First-principles data

Ge2Si [No. 8], substitutional Sb impurity at the Ge site (next to 2 Ge and 2 Si), 1 in 24
functional: PBEsol
remark: doubtful: it relaxed to a cell whose proportions differ from the given one's by over 8%
computed gap between filled and empty levels: 0.000 eV

Ta3Al2C [No. 213], substitutional F impurity at the C site, 1 in 4
functional: HSE06
computed gap between filled and empty levels: 0.000 eV